DFT results

In2GeSiO7 (space group C2/m, No. 12) (C2/m order with 100% unlike pairs) was studied in MACE-MPA-0 (machine-learned potential), where its v_t (polycrystal) equals 3.134 km s⁻¹ and its Debye temperature from elastic constants equals 445.2 K. Within MACE-MPA-0 (machine-learned potential), GaCu2ScO4 (space group P-31m, No. 162) is found to have a v_t (polycrystal) of 3.029 km s⁻¹ and a Debye temperature from elastic constants of 438.3 K.